| compound | space group | case | method | remark | result |
|---|---|---|---|---|---|
| ZrPd2P2 | P-3m1, no. 164 | - | DFT (r2SCAN) | - | formation enthalpy -0.91 eV per atom |
| double half-Heusler Ti2Ni2InSb | - | - | vdW-DF3-opt2 | - | calculated E_gap 0.44 eV |
| Sr2SnO4 | Cmce | - | LAK | doubtful: it includes the strain energy of another functional's geometry | formation enthalpy -2.70 eV per atom |
| ZrTaSnTe6 | P3m1, no. 156 | - | HSE06+D3(BJ) | - | volume per atom 27.3 Å³/atom |
| WRh2Ni | I4/mmm | - | DFT (r2SCAN) | without LO-TO splitting | ω_max(Γ) 235 cm-1 |
| In3Al4Sb7 | R3m | - | DFT (r2SCAN) | - | ρ_calc 4.864 g cm⁻³; average nearest-neighbor distance 2.705 angstrom; lattice constant a 4.480 angstrom; c-axis lattice parameter 76.89 angstrom; mean distance d_avg of the 4 nearest atoms from the Sb site 2.745 angstrom |
| rock salt MgO | - | +1.2% biaxial strain in the (110) plane | DFT (PBEsol) | - | E_strained − E_unstrained 2.689 meV atom⁻¹; mean biaxial stress (tension positive) 4.356 GPa |
| W2TaSi2C5 | P3m1 | - | hybrid DFT (HSE06) | - | mean density of states in a window of roughly ±0.2 eV centred on EF 0.217 states/eV per atom |
| LuScIn4S8 | C2/m, no. 12 | - | PET-OMAD-S (machine-learned potential) | without LO-TO splitting | ω_max(Γ) 287 cm-1 |
| ZrV5Au2 | P-4m2 | - | SCAN+rVV10 | doubtful: it includes the strain energy of another functional's geometry | enthalpy of mixing ΔH_mix from the Pm-3n end members V3Au and Zr3Au 79.56 meV atom⁻¹ |
| LiFeCl4 | Cmmm, no. 65 | - | hybrid DFT (HSE06) | - | magnetic moment per atom 0.00 μB per atom |
| Ca2AuSb | Fm-3m, no. 225 | - | DFT (PBEsol) | without LO-TO splitting | ω_max(Γ) 181 cm-1 |
| In5GaAs3PSb2 | P1 | - | hybrid DFT (HSE06) | - | calculated E_gap 0.32 eV |
| SnPbTi2O6 | I4mm | - | DFT (PBEsol) | - | volume per atom 13.0 Å³/atom |
| PbSnSSe | R3m, no. 160 | at 2 GPa | DFT (PBEsol) | without LO-TO splitting | ω_max(Γ) 233 cm-1 |
| KRbCaZn2Se4 | Cm, no. 8 | - | DFT (r2SCAN) | - | ρ_calc 4.095 g cm⁻³; average nearest-neighbor distance 2.712 angstrom; lattice constant a 15.84 angstrom; lattice parameter b 4.139 angstrom; c-axis lattice parameter 8.024 angstrom; interaxial angle β in the conventional cell 109.6 ° |
| RbSbTe2 | R-3m, no. 166 | - | HLE17 | - | calculated E_gap 1.06 eV |
| Sb2S2Te | C2/m | - | M05-2X | - | calculated E_gap 2.95 eV |
| ScPdCdZn | F-43m, no. 216 | - | mBEEF | - | formation enthalpy -0.50 eV per atom |
| PtSeSO8 | Cm | -1.6% biaxial strain in the (010) plane | HISS | - | calculated smallest direct gap 4.704 eV |
| Pt2CuAl3 | P-3m1, no. 164 | - | rSCAN | - | mean density of states in a window of roughly ±0.2 eV centred on EF 0.209 states/eV per atom |
| GeSiCSn | P-4m2, no. 115 | - | DFT (PBEsol) | without LO-TO splitting | ω_max(Γ) 538 cm-1 |
| PbHfO3 | P21/m | - | DFT (r2SCAN) | without LO-TO splitting | ω_max(Γ) 682 cm-1 |
| Y3Ag | P4/mmm | - | r²SCAN+SOC | - | volume per atom 28.8 Å³/atom |